First-principles data

HSE06 on r2SCAN geometries run on amorphous oxide of In and Ga in the atomic ratio 1:2, In atom (bonded to 5 O and 1 H; to 5 O without the defect; 1.91 Å from the defect) at interstitial H (charge -1; as H on metal; nearest metals Ga at 1.7 Å, In at 1.9 Å, Ga at 3.1 Å, Ga at 3.2 Å and In at 3.2 Å) (remark: such values missed their lab check, which had only other elements; a learned potential made the glass; usually not the lowest form at this charge; includes a lasting rearrangement of the glass) finished: ¹¹⁵In NQCC (C_Q) = 135 MHz
harmonic transition-state theory on RPBE//rev-vdW-DF2 run on splitting of surface-bound N2H4 into 2 surface-bound NH2 fragments on iridium(111) with a pre-existing fluorine coverage of 7.8 atoms per nm², 1.03 nm² cell finished: log10 of the forward rate constant in s⁻¹ at 200 °C = 7.0, log10 of the forward rate constant in s⁻¹ at 300 °C = 8.3, log10 of the forward rate constant in s⁻¹ at 400 °C = 9.1, log10(k_rev/s⁻¹) at 300 °C, per site at unit coverages = 6.6
HSE06 hybrid DFT run on α-Al2O3, H_i–Zn_Al center, charge -1, spin 1/2, about C3 symmetry, nucleus: O with 4 Al at 1.88 to 1.99 Å and 1 H at 2.04 Å, 2.04 Å from the atom with the most spin, mean of 3 alike (remark: this charge is never the stable one) finished: oxygen-17 hyperfine interaction tensor eigenvalue closest to zero = -28.6 MHz, ¹⁷O HFC principal value Aii (second largest in magnitude) = -28.6 MHz, largest-magnitude principal value of the ¹⁷O hyperfine tensor = -56.1 MHz, core-polarisation term of the isotropic ¹⁷O HFCC = 6.78 MHz
transition-state theory on RPBE run on single W adatom on the Cu_0.75Co_0.25 top layer of Cu(100) (remark: not checked against measurements; the adatom is metastable, as it's lower once it enters or rearranges the surface; probably depends on the cell's size; functionals disagree on its spin; the added element's arrangement is assumed; the prefactor is assumed, and may be tenfold off) finished: adatom-surface atom exchange rate per path at 25 °C = 200000 s⁻¹, adatom-surface atom exchange rate per path at 100 °C = 8.1e+06 s⁻¹, adatom-surface atom exchange rate per path at 250 °C = 5.9e+08 s⁻¹, adatom-surface atom exchange rate per path at 400 °C = 6.8e+09 s⁻¹
HSE06 hybrid DFT run on wurtzite AlN in P6_3mc, Ge_Al–Ca_Al center, ground-state configuration in each charge state (remark: not checked against measurements) finished: ΔE^f (q = 0, hydrostatic, ΔV/V0 = -1.5%) = 255 meV, ΔE^f (q = 0, hydrostatic, ΔV/V0 = +1.5%) = -250 meV, strain-induced shift in formation energy under -2% in-plane biaxial strain on (001), charge state q = 0 = 561 meV, strain-induced shift in formation energy under +2% in-plane biaxial strain on (001), charge state q = 0 = -583 meV, ΔE_form (-1% strain, uniaxial stress ∥ [100], q = 0, most stable orientation) = 94 meV, ΔE_form (+1% strain, uniaxial stress ∥ [100], q = 0, most stable orientation) = -116 meV
r2SCAN + a Boltzmann size-effect model run on Nb5B6 in Cmmm, (010) top surface, current along [100], single crystal with fully diffuse surfaces, with the a axis shorter than b (remark: not checked against measurements; its bulk resistivity comes from a calculation that missed its lab check) finished: resistivity of a 5 nm wide square wire at 295 K = 31.8 μΩ cm, resistivity of a 10 nm wide square wire at 295 K = 21.2 μΩ cm, resistivity of a 20 nm wide square wire at 295 K = 15.8 μΩ cm
RPBE on r2SCAN+rVV10 geometries run on a shorted capacitor of polar (Pca21) Hf0.5Zr0.5O2 (001) between W(110) electrodes, 8 cation planes thick, ordered alloy, bcc W strained to fit the film, abrupt single-domain model, polarization counted from cubic fluorite, with Ta in place of the metal of the electrode's first plane at its top interface (remark: not checked against measurements; such voltages were far off in lab checks, mostly with the wrong sign) finished: built-in bias from the top-minus-bottom electron barrier difference at zero electric displacement = -0.33 V
r2SCAN meta-GGA run on Ge in Fd-3m, interstitial iron atom at a 90° Shockley partial dislocation, Burgers vector 1/6⟨112⟩, line along ⟨110⟩, glide plane (111), core structure: glide set, with the double-period reconstruction, one defect per 16.1 Å of line finished: nearest-neighbour distance of Fe in the bulk, charge state +1 = 2.51 Å, Löwdin partial charge of Fe in the bulk for the +1 charge state = 0.82 e, Hirshfeld magnetic moment of Fe in the bulk in charge state +1 = 2.67 μ_B
DFT (PBEsol) run on Al 4-atom cluster supported on TiN(111) with a complete NH layer occupying the next layer of N sites, no reaction with the surface (remark: the same calculation in r2SCAN+rVV10 missed its lab check; rests on an intact structure that is metastable against reacting with the surface; an idealized termination) finished: heaped or upright minus flat-lying energy difference = -0.25 eV
r2SCAN meta-GGA run on amorphous oxide of In and Zn in the atomic ratio 2:1, O atom (bonded to 3 In at 2.05 to 2.09 Å), quenched sample no. 5, free of defects (remark: such values missed their lab check; a learned potential made the glass) finished: ¹⁷O quadrupolar coupling constant C_Q = 5.27 MHz, quadrupole asymmetry parameter η = 0.30
r2SCAN+rVV10 run on vitreous HfAl2O5, reaction Hf-O + NH3 → Hf-NH2 + H-O of one molecule with one Hf-O bond, one typical site with d(Hf–O) = 2.07 Å, CN(attacked Hf) = 7 O, CN(leaving O) = 1 Al + 2 Hf, angles at O = 109° and 114° to this bond (remark: a learned potential made the glass; other bonds change too; the molecule splits at another bond first; the attacked bond doesn't fully break) finished: ZPE(products) − ZPE(free reactant molecule) − ZPE(empty glass) = 0.11 eV
harmonic transition-state theory on RPBE//rev-vdW-DF2 run on loss of one H atom from adsorbed Hf(NH3)F2 to the Hf/N-terminated HfN(100) surface, leaving Hf(NH2)F2* and H* (remark: the barrier may be too low, as DFT didn't follow the whole path) finished: log10 of the forward rate constant in s⁻¹ at 200 °C = 6.9, log10 of the forward rate constant in s⁻¹ at 300 °C = 7.7, log10 of the forward rate constant in s⁻¹ at 400 °C = 8.4, log10(k_rev/s⁻¹) at 300 °C, per site at unit coverages = -1.8
r2SCAN meta-GGA run on Sc-Al compound ScAl in Pm-3m, Nb diffusion via vacancies, substituting for Sc, as a complex with a vacant Sc site (remark: this method missed its lab check; the whole cell distorts, so it may depend on the cell's size) finished: extrinsic diffusion activation energy (fixed vacancy concentration) = 1.50 eV
r2SCAN meta-GGA run on amorphous In-Ga-Zn-O (In:Ga:Zn = 4:1:1), In atom (with a share of the trapped electrons; neighbours O at 2.08, 2.09, 2.15 and 2.22 Å; nearest metal In at 3.08 Å; 2.03 Å from the defect) at an O vacancy (charge 0; the missing O was bonded to 4 In; nearest metals In at 1.8 Å, In at 2.0 Å, In at 2.4 Å, In at 2.7 Å and In at 3.6 Å) (remark: a learned potential made the glass; it may ionize in a larger cell) finished: additional s electron count in the atom's sphere compared with its defect-free value = 0.05
transition-state theory on HSE06-D3(BJ)//r2SCAN+rVV10 run on GaN(10-10) with NH2 on every surface Ga and H on every surface N, one per atom, reaction N-GaMe2* + NH2 → N-GaMe(NH2)* + Me (ligand's substitution by a radical; following N-H* + GaMe3 → N-GaMe2* + CH4; the grafted Ga is bonded to one N and one NH2 of the surface), 0.99 nm² simulation cell (remark: not checked against measurements) finished: log10 of the reaction rate per free site in s⁻¹ from the gas at 1 Torr and 100 °C = -9.3, log10 of the reaction rate per free site in s⁻¹ from the gas at 1 Torr and 200 °C = -6.8, log10 of the reaction rate per free site in s⁻¹ from the gas at 1 Torr and 300 °C = -5.2, log10 of the reaction rate per free site in s⁻¹ from the gas at 1 Torr and 400 °C = -4.0, log10(k/s⁻¹) from the adsorbed state at 100 °C = -2.5, log10(k/s⁻¹) from the adsorbed state at 200 °C = 0.3
r2SCAN + a Boltzmann size-effect model run on LiRh3 in Imm2, (010) top surface, current along [100], single crystal with fully diffuse surfaces (remark: not checked against measurements; its bulk resistivity comes from a calculation that missed its lab check) finished: ρ_film (5 nm, 295 K) = 9.58 μΩ cm, ρ_film (10 nm, 295 K) = 8.52 μΩ cm, ρ_film (20 nm, 295 K) = 7.96 μΩ cm
r2SCAN meta-GGA run on niobium carbide NbC in Fm-3m, Pt diffusion via vacancies, at a C lattice site with a paired C vacancy, rich limits bounded by the pure elements or by spontaneously forming vacancies, no competing compounds included (remark: this method missed its lab check; diffusion in real samples may be far faster) finished: diffusion activation energy at the equilibrium vacancy concentration under Nb-rich conditions = 3.15 eV, diffusion activation energy at the equilibrium vacancy concentration under C-rich conditions = 3.21 eV
PBEsol on rescaled r2SCAN geometries run on tantalum nitride TaN in Fm-3m, freestanding 0.61-nm-diameter nanowire oriented along the [100] direction, Ta6N6 per period, 12 atoms in total (remark: not checked against measurements; partly reconstructed from the ideal cut) finished: energy per atom relative to the bulk crystal at 0 K = 0.760 eV atom⁻¹, effective surface energy γ_eff at 0 K (excess energy per nominal area) = 1.76 J/m²
HSE06 hybrid DFT run on m-ZrO2, Ni_Zr, charge +2, spin 1, about C1 symmetry, nucleus: O with 3 Zr at 2.03 to 2.21 Å, 2.79 Å from the atom with the most spin (remark: a lower, rearranged state exists) finished: oxygen-17 hyperfine interaction tensor eigenvalue closest to zero = -0.41 MHz, ¹⁷O HFC principal value Aii (second largest in magnitude) = -0.99 MHz, largest-magnitude principal value of the ¹⁷O hyperfine tensor = -10.9 MHz, core-polarisation term of the isotropic ¹⁷O HFCC = 3.06 MHz
HSE06 on r2SCAN geometries run on amorphous oxide of In and Ga in the atomic ratio 1:1, O atom (bonded to 3 In and 1 Ga at 1.86 to 2.43 Å), quenched sample no. 7, free of defects (remark: such values missed their lab check; a learned potential made the glass; the sign means little, as η is near 1) finished: ¹⁷O quadrupolar coupling constant C_Q = -2.71 MHz
DD-RSH-CAM run on m-HfO2, Ba_Hf (remark: a charge may not be stable; a further charge may be stable) finished: q_max (stable charge states) = 3 e
RPBE on rescaled rev-vdW-DF2 geometries run on Ti(0001) with one top-layer Ti atom replaced by Nb (remark: the same calculation in rev-vdW-DF2 missed its lab check on pure metals; magnetic, but relaxed without spin; reference state: magnetic, but relaxed without spin) finished: seg. energy (ref. like site at depth 4.5 Å, negative favors this site) = 0.01 eV
HSE06 hybrid DFT run on a Ga dangling bond (backed by two As and one O) with added S near the interface of Al2O3 on cation-terminated In0.5Ga0.5As(001), 0.4 Å into the In0.5Ga0.5As from interface 1, the upper cation-terminated (001) face of In0.5Ga0.5As against Al2O3 (remark: one site in one model; the passivant also bonds to other atoms) finished: spin-only total magnetic moment of the supercell, charge state 0 = 1 μ_B, d(S–Ga), shortest bond of the S atom, q = 0 = 2.250 Å, IAO charge on the sulfur atom (q = 0) = -0.31 e, largest Hirshfeld-projected spin on any one atom, an S atom, charge state 0 = 0.39 μ_B
HSE06 hybrid DFT run on wurtzite ZnO in P63mc, Ir on Zn's site, charge 0, spin 3/2, about C3v symmetry, nucleus: Ir with 4 O at 2.13 to 2.15 Å, part of the defect and with the most spin (remark: transition-metal guests' couplings missed their lab check; much of the isotropic part may be the PAW potential's error; the PAW potential made test molecules' isotropic parts too large; the orbital term is left out, and may be large; the isotropic part lacks core polarization; in a test radical the isotropic part was over 25% off the all-electron value) finished: principal value of A(¹⁹³Ir) with the smallest absolute value = -93.1 MHz, principal value of A(¹⁹³Ir) of intermediate magnitude = -95.9 MHz, ¹⁹³Ir A-tensor principal component of greatest magnitude = -95.9 MHz
transition-state theory with Eckart tunneling on PW6B95-D3(BJ)//ωB97X-D3(BJ) run on the gas-phase abstraction Ru(cymene)(chd) + CH3 → Ru(cyclo[C(C(CH3)2)CHCHC(CH3)CHCH])(chd) + CH4, chd: 1,3-cyclohexadiene, cymene: p-cymene (remark: not checked against measurements) finished: log10 k at 100 °C (high-pressure limit, k in cm³ molecule⁻¹ s⁻¹) = -15.8, log10 k at 200 °C (high-pressure limit, k in cm³ molecule⁻¹ s⁻¹) = -15.4, log10 k at 300 °C (high-pressure limit, k in cm³ molecule⁻¹ s⁻¹) = -15.0, log10 k at 400 °C (high-pressure limit, k in cm³ molecule⁻¹ s⁻¹) = -14.7
ωB97M-V/C-PCM//B3LYP-D4 run on oxidation of the Si–Ge bond in the SiGe cluster model SiH2(GeH3)-GeH3 by H2O2 in aqueous solution, microsolvated by 6 additional H2O, c(etchant) = 1 mol/L, oxidation in multiple steps (remark: this method missed its lab check) finished: free energy of the pre-reaction complex with respect to the isolated reactants at 25 °C = 37.9 kJ mol⁻¹, Gibbs energy of the addition intermediate at 25 °C measured from the isolated reactants = 92.5 kJ mol⁻¹, Gibbs free energy of TS2 relative to the free reactants at 25 °C (Ge–O forms, Si–Ge breaks, O–O breaks and 3 H transfers) = 130.1 kJ mol⁻¹
PBEsol at r2SCAN's lattice run on β-Ga2O3 in C2/m, Li on Ga's site next to Si on Ga's site, charge 0, at a 4-fold site of Ga, C1 symmetry finished: mean Si–O distance (defect Si to 2 O neighbours) = 1.641 Å
DFT (PBEsol) run on Mn monomer on Rh(110) (remark: the same calculation in r2SCAN+rVV10 missed its lab check on metal adatoms) finished: adatom adsorption energy, E_ads = E(slab+atom) − E(slab) − E(atom) = -4.643 eV
HISS run on interstitial H near the interface of HfSiO4 on Si(001), 7.6 Å into the amorphous HfSiO4 from interface 2, the lower (001) face of Si against HfSiO4, bonded to 1 O at charge +1, bonded to 1 Si at charge -1 (remark: one site in one model; shallow levels aren't counted) finished: q(EF = E_VBM), Si = 1 e, stable charge q with the Fermi energy at the bottom of the Si conduction band = -1 e
DFT (PBEsol) run on amorphous InGaZnO4 with 6.9 OH/nm², band of the Ga-O stretch of OH bonded to Ga (the higher in wavenumber of 2 such; one mode per cell) at the reacting site before the step O-H* + TiCl4 → O-TiCl3* + HCl, slab model with a cell area of 1.2 nm² (remark: not checked against measurements; one small patch, and a learned potential made the glass) finished: out-of-plane IR intensity per cell = 22 km/mol
rev-vdW-DF2 run on reaction RhCl(CO)2* → Rh(CO)2* + Cl* on Si-terminated MnP-type RhSi(011) (axes b < a < c) precovered with 7.6 Cl per nm², periodic surface cell of 1.58 square nanometres (remark: this method missed its lab check on clean surfaces' barriers; the layer rearranges into a higher form than its reference, and a lower one may exist) finished: TS energy shift, covered minus clean surface, gas-referenced = 1.39 eV
r2SCAN ΔSCF on r2SCAN+rVV10 geometries run on silanol-terminated SiO2 (α-cristobalite, (101) face) with 4.9 single ≡Si–OH sites per nm², N atom (in C10H24N3O3W; bonded to 2 C and W) of the adsorbed product of the step O-W(NtBu)2(NMe2)* + O3 → O-W(NtBu)2(NMeCH2-OOOH)* (earlier: W(NtBu)2(NMe2)2 binds at O-H and loses NMe2 as HNMe2), adsorbed at a surface density of 0.61 × 10¹⁴ per cm² (remark: its lab check passed, but had no case like this; the product may have lower forms) finished: N 1s core ionization energy (relative to the vacuum level of the surface with no adsorbate, calibrated using one experimental peak) = 404.20 eV